First-principles data

Calculations on a neutral Ge-on-Ga antisite in Mn4GaGe3 (R3) (32-atom cell, from the pure elements) with MACE-MPA-0 (machine-learned potential) yield a formation energy of -0.11 eV.

With r2SCAN+SOC, we obtain for a neutral vacancy on the Si sublattice in Ta2TiC2Si (I4mm, No. 107) (30-atom cell, from the pure elements) a formation energy of 1.38 eV.

Calculations on a neutral Sc-on-Mg antisite in Mg2ScAu4Al (R-3m) (32-atom cell, from the pure elements) with MACE-MPA-0 (machine-learned potential) yield a formation energy of -0.39 eV.

Calculations on a neutral native Nb interstitial in AsNbO4 (P-1, No. 2) (36-atom cell, from the pure elements) with r2SCAN+D3(BJ) yield a formation energy of 0.20 eV.

With r2SCAN+SOC, we obtain for neutral antisite Rh on the In sublattice in Rh2InP (Pmmn, No. 59) (32-atom cell, from the pure elements) (remark: doubtful: it includes the strain energy of another functional's geometry) a formation energy of 2.36 eV.

Calculations on a neutral vacancy on the As sublattice (site 1 of 2) in Ga4As3Sb (Pmm2, No. 25) (32-atom cell, from the pure elements) with r2SCAN+D4 (remark: doubtful: it includes the strain energy of another functional's geometry) yield a formation energy of 3.80 eV.

Calculations on a neutral vacancy on the Ti sublattice in TiRu3O8 (P2/m, No. 10) (48-atom cell, from the pure elements) with DFT-r2SCAN yield a formation energy of 10.53 eV.

Calculations on a neutral vacancy on the As sublattice (site 2 of 3) in GaAlAsSb (P1, No. 1) (36-atom cell, from the pure elements) with r2SCAN+SOC (remark: doubtful: it includes the strain energy of another functional's geometry) yield a formation energy of 4.03 eV.